Calculated properties

| formula | case | method | remark | result |
|---|---|---|---|---|
| amorphous In-Ga-Zn oxide (In:Ga:Zn = 3:1:1) | O atom (of a hydroxyl; neighbours In at 2.07 Å (which has 5 O), In at 2.26 Å (7 O); H at 0.983 Å; 0.98 Å from the defect) at interstitial H (charge -1; as a hydroxyl; nearest metals In at 2.4 Å, In at 2.5 Å, In at 2.9 Å, Ga at 2.9 Å and Ga at 3.3 Å) | r²SCAN ΔSCF | a learned potential made the glass; metals trap two of the electrons, and in HSE06 such forms are almost never as stable as charge +1; without the cell's charged background, about 0.2 eV higher per unit of positive charge | O 1s XPS binding energy shift vs. the mean over O atoms in the defect-free film 0.50 eV |
| amorphous multicomponent oxide with In, Ga and Zn cations in a mole ratio of 1:1:2 | O atom (of a hydroxyl; neighbours Zn at 2.05 Å (which has 5 O), In at 2.24 Å (6 O), Zn at 2.24 Å (4 O); H at 0.972 Å; 0.97 Å from the defect) at interstitial H (charge -1; as a hydroxyl; nearest metals Zn at 2.5 Å, In at 2.6 Å, Zn at 2.6 Å, Zn at 2.9 Å and Zn at 3.0 Å) | HSE06 ΔSCF on r²SCAN geometries | a learned potential made the glass; it may ionize in a larger cell; metals trap two of the electrons, and in HSE06 such forms are almost never as stable as charge +1; includes a lasting rearrangement of the glass; without the cell's charged background, about 0.2 eV higher per unit of positive charge | O 1s XPS binding energy shift vs. the mean over O atoms in the defect-free film 0.97 eV |
| amorphous form of InGaZnO₄ | O atom (neighbours Zn at 1.87 Å (which has 4 O), Zn at 1.93 Å (5 O), Ga at 1.95 Å (5 O); 2.6 Å from the defect) at interstitial H (charge -1; as H on metal; nearest metals Ga at 1.8 Å, In at 1.9 Å, Ga at 2.7 Å, Zn at 3.0 Å and In at 3.1 Å) | HSE06 ΔSCF on r²SCAN geometries | not checked against measurements; a learned potential made the glass; usually not the lowest form at this charge; without the cell's charged background, about 0.2 eV higher per unit of positive charge | O 1s XPS binding energy shift vs. the mean over O atoms in the defect-free film -0.59 eV |
| pristine NiAl(110) | O atom (bonded to C; O-C 1.14 Å; one of 2 alike) of intact adsorbed Ni(CO)4, adsorbed at an areal density of 1.08/nm² | r²SCAN ΔSCF on r²SCAN+rVV10 geometries | not checked against measurements; partly dissociated, with a bond stretched by over 18%; at best metastable, as a reacted form is lower | O 1s core-level shift (CLS) from O bound to C in gas-phase Ni(CO)₄ after conversion to the vacuum scale by adding the adsorbate-free surface's work function -2.36 eV; initial-state O 1s chemical shift referenced to C-bonded O in the free Ni(CO)₄ molecule, after adding the surface's pre-adsorption work function 0.25 eV; final-state contribution to the O 1s core-level shift relative to O bonded to C in gas-phase Ni(CO)₄, with the work function of the adsorbate-free surface added -2.61 eV |
| TiN(001)/m-HfO₂(010)/TiN(001) (+3.7 O/nm²) | O atom (bonded to 1 Mg at 1.96 Å and 2 Hf at 1.96 to 2.06 Å; bonded to the added Mg; 4.2 Å into the monoclinic HfO2(010) from the electrode's outer plane) at Mg on Hf's site (3.2 Å into the monoclinic HfO2(010) from the electrode's outer plane) in a stack | LAK ΔSCF on r²SCAN geometries | atoms' shifts narrowly missed their lab check; one small model of the interface | O 1s BE shift vs. the same atom without the defect -0.48 eV |
| dried amorphous SiO₂ surface with strained, exposed Si and a free OH density of 1.4 nm⁻² | O atom (in C6H15O3Si; bonded to C and Si; one of 2 alike) of reacted Si(OEt)4 (split into C6H15O3Si (on O) and C2H5O (on Si)), adsorbed at an areal density of 0.69/nm² | r²SCAN ΔSCF on r²SCAN+rVV10 geometries | not checked against measurements; one small patch, and a learned potential made the glass; the surface is metastable, as it has a lower form; other products may be lower | O 1s core-level shift relative to O bonded to C and Si in gas-phase TEOS 0.10 eV; initial-state part of the O 1s shift (relative to O bonded to C and Si in gaseous Si(OEt)4) 0.74 eV; final-state (screening) part of the O 1s shift (relative to O bonded to C and Si in gaseous Si(OEt)4) -0.64 eV |
| sinoite (disilicon dinitride oxide) | zinc dopant on a silicon site (ZnSi), charge -2, atom: O with 1 Si at 1.56 Å and 1 Zn at 1.88 Å, 1.9 Å from the defect | r²SCAN ΔSCF | such values missed their lab check | O 1s core-level shift (CLS) referenced to the ideal bulk crystal -3.45 eV; initial-state component of the oxygen 1s XPS chemical shift, referenced to the defect-free host -3.06 eV; final-state contribution to the O 1s core-level shift relative to the perfect crystal -0.39 eV |
| Rh(111) (clean surface) | O atom (bonded to Ru) of intact adsorbed RuO4, adsorbed at an areal density of 1.01/nm² | RPBE ΔSCF on r²SCAN+rVV10 geometries | not checked against measurements; partly dissociated, with a bond stretched by over 18%; at best metastable, as a reacted form is lower | O 1s core-level shift (CLS) from O bound to Ru in gas-phase RuO₄ after conversion to the vacuum scale by adding the adsorbate-free surface's work function -4.63 eV |
| pristine TiN(100) | O atom (bonded to N, and to Ti of the surface) of intact adsorbed NO, adsorbed at an areal density of 0.86/nm² | PBEsol ΔSCF on r²SCAN+rVV10 geometries | not checked against measurements | oxygen 1s core-electron binding energy shift (ΔCEBE) from O bonded to 2 H in gaseous H₂O, after addition of the work function of the surface without adsorbate -5.54 eV |
| hydroxylated monoclinic HfO2(-111), with 2.3 terminal OH and 2.3 bridging OH per nm² | O atom (bonded to C and Si, and to Hf of the surface; one of 2 alike) of intact adsorbed SiPh(OMe)3, coverage 0.76 per nm² | PBEsol ΔSCF on r²SCAN+rVV10 geometries | not checked against measurements | core-level O 1s binding-energy shift (relative to O bonded to C and Si in gaseous SiPh(OMe)3) -0.25 eV |
| a-Al₂O₃ on a-InGaZn₄O₇ | O atom (bonded to 2 Al at 1.75 to 1.84 Å and 1 In at 2.23 Å; 1.3 Å into the amorphous Al2O3 from the interface) in a stack | PBEsol ΔSCF on HSE06 geometries | atoms' shifts narrowly missed their lab check; one small model of the interface; includes this model's interface dipole | O 1s XPS peak shift towards higher binding energy from the average position inside the amorphous InGaZn₄O₇ 0.15 eV; initial-state O 1s CLS (vs. a-InGaZn₄O₇ interior average) -0.77 eV; electronic relaxation contribution to the O 1s BE shift from the average over interior oxygen atoms of the amorphous InGaZn₄O₇ 0.92 eV |
| a-InGaO (In:Ga = 2:1) | O atom (neighbours Ga at 1.93 Å (which has 5 O), In at 2.11 Å (6 O), In at 2.18 Å (5 O); 1.87 Å from the defect) at an O vacancy (charge +2; the missing O was bonded to 3 In and 1 Ga; nearest metals Ga at 2.1 Å, In at 2.2 Å, In at 2.6 Å, In at 2.6 Å and Ga at 3.3 Å) | LAK ΔSCF on r²SCAN geometries | not checked against measurements; a learned potential made the glass; without the cell's charged background, about 0.2 eV higher per unit of positive charge | O 1s XPS binding energy shift vs. the mean over O atoms in the defect-free film 0.47 eV |
| amorphous multicomponent oxide with In, Ga and Zn cations in a mole ratio of 2:1:2 | O atom (of a hydroxyl; neighbours Zn at 2.04 Å (which has 4 O), In at 2.23 Å (5 O), In at 2.41 Å (4 O); H at 0.984 Å; 0.98 Å from the defect) at interstitial H (charge -1; as a hydroxyl; nearest metals Zn at 2.6 Å, In at 2.7 Å, In at 2.7 Å, Zn at 2.9 Å and In at 2.9 Å) | LAK ΔSCF on r²SCAN geometries | a learned potential made the glass; it may ionize in a larger cell; metals trap two of the electrons, and in HSE06 such forms are almost never as stable as charge +1; without the cell's charged background, about 0.2 eV higher per unit of positive charge | O 1s XPS binding energy shift vs. the mean over O atoms in the defect-free film 1.04 eV |
| cubic yttrium(III) oxide | pair made of a hydrogen interstitial and a vacancy on the oxygen sublattice (Hᵢ–V_O), charge -1, atom: O with 4 Y at 2.21 to 2.29 Å, 2.5 Å from the defect | r²SCAN ΔSCF | such values missed their lab check | O 1s core-level shift (CLS) referenced to the ideal bulk crystal -0.37 eV; initial-state component of the oxygen 1s XPS chemical shift, referenced to the defect-free host -0.39 eV; final-state contribution to the O 1s core-level shift relative to the perfect crystal 0.02 eV |
| w-aluminium nitride | pair made of a silicon dopant on an aluminum site and an oxygen dopant on a nitrogen site (SiAl–ON), charge 0, atom: O with 3 Al at 1.77 to 1.81 Å, part of the defect | HSE06 ΔSCF on r²SCAN geometries | such values missed their lab check | O 1s binding energy minus that of oxygen substituting for nitrogen in charge state +1 -2.74 eV |
| amorphous HfO2 on amorphous In3GaZn2O8 | O atom (bonded to 3 Hf at 2.04 to 2.16 Å; 6.0 Å into the amorphous HfO2 from the interface) in a stack | HSE06 ΔSCF | atoms' shifts narrowly missed their lab check; one small model of the interface; includes this model's interface dipole | O 1s XPS peak shift towards higher binding energy from the average position inside the amorphous In₃GaZn₂O₈ -0.53 eV |